Simulation summary

Task: estimate the LAK on r²SCAN geometries result for a Zn atom (bonded to 3 O; to 4 O without the defect; 2.47 Å from the defect) at an O vacancy (charge 0; the missing O was bonded to 2 In and 1 Zn; nearest metals In at 2.1 Å, In at 2.2 Å, Zn at 2.5 Å, Zn at 2.8 Å and Zn at 3.6 Å) in a-InGaZnO4 at a low density of 4.75 g/cm³ (remark: such values missed their lab check; a learned potential made the glass).
Answer: C_Q (e²qQ/h) of ⁶⁷Zn 58.1 MHz

Task: estimate the HSE06 on r²SCAN geometries result for a Zn atom (bonded to 4 O; 3.18 Å from the defect) at interstitial H (charge -1; as H on metal; nearest metals Zn at 1.6 Å, Zn at 1.7 Å, Zn at 3.2 Å, Zn at 3.2 Å and Zn at 3.2 Å) in a-GaZnO (Ga:Zn = 1:5) (remark: such values missed their lab check; a learned potential made the glass; usually not the lowest form at this charge).
Answer: C_Q (e²qQ/h) of ⁶⁷Zn -24.2 MHz